Simulation summary

trigonal MgIr2Sn2 in P-3m1, trigonal
functional: vdW-DF-cx
volume per atom: 19 Å³ per atom

monoclinic KSeBiS in Cm, monoclinic
functional: HSE06 hybrid DFT
E_f: -0.8 eV/atom